Computed values

formula; space group; functional; volume [Å³/atom]
RbFeO6I; P312, no. 149; PBEsol; 15.4
MnFe3Pt2Al6; I4mm; PET-OMat-S (machine-learned potential); 12.8
Mn3PtNi4; Cmmm, no. 65; MACE-MPA-0 (machine-learned potential); 12.6
Na2RaSnSe4; I-42m, no. 121; HSE06; 31.1